Calculated properties

## amorphous InGaZnO4 (cooled at 3 K/ps), Ga atom (with a share of the trapped electrons; neighbours O at 1.84, 1.86 and 1.92 Å; nearest metal In at 2.63 Å; 1.71 Å from the defect) at an O vacancy holding one H (charge -1; as H on metal; the missing O was bonded to 2 In, 1 Ga and 1 Zn; nearest metals Zn at 1.7 Å, Ga at 1.7 Å, In at 2.0 Å, In at 2.3 Å and Zn at 3.2 Å)
r²SCAN results
remark: not checked against measurements; a learned potential made the glass; it may ionize in a larger cell; metals trap two of the electrons, and in HSE06 such forms are almost never as stable as charge +1; without the cell's charged background, about 0.2 eV higher per unit of positive charge; with the core hole its sign may differ
ΔE_B(Ga 1s, initial state) with respect to the pristine-film Ga average: 0.07 eV
initial-state Ga 1s core-level binding energy shift relative to the same atom in the defect-free structure: 0.27 eV